According to PBEsol on HSE06 geometries, nitrogen substituting for oxygen paired with nitrogen substituting for oxygen in alpha-quartz germanium oxide in P3<sub>1</sub>21 (charge -1, spin 1/2, about C1 symmetry, nucleus: Ge with 1 N at 1.75 Å and 3 O at 1.77 to 1.79 Å, 4.39 Å from the atom with the most spin) (remark: this charge is never the stable one; the isotropic part lacks core polarization) has an isotropic ⁷³Ge hyperfine coupling a of -16.3 MHz and an axial ⁷³Ge hyperfine coupling b (A∥ = a + 2b) of -1.14 MHz. According to PBEsol on HSE06 geometries, a copper substitutional in germanium (at the measured lattice, charge -2, spin 1/2, about Cs symmetry, nucleus: Ge with 4 Ge at 2.45 Å, 4.09 Å from the atom with the most spin, mean of 3 alike) (remark: probably depends on the cell's size; sensitive to the k-mesh; the isotropic part lacks core polarization) has an isotropic ⁷³Ge hyperfine coupling a of -4.02 MHz and an axial ⁷³Ge hyperfine coupling b (A∥ = a + 2b) of -1.05 MHz.